Calculations on ordered LaAl0.25In0.75Se2 (Cm) with PBEsol yield an energy of mixing from LaInSe2 and LaAlSe2 in the Pmc21 structure of 2.295 meV/atom.
With TM, we obtain for La2AlInSe4 (Pm) (remark: doubtful: it includes the strain energy of another functional's geometry) an energy of mixing from LaInSe2 and LaAlSe2 in the Pmc21 structure of 9.035 meV/atom.